ThIrAl (P-62m): theory against experiment

Lattice constant a. Calculations give 7.181 Å with r²SCAN. Experiment gives 7.176 Å (Fe2P type, along a).

Lattice constant c. Calculations give 4.161 Å with r²SCAN. Measurements give 4.142 Å (Fe2P type, along c).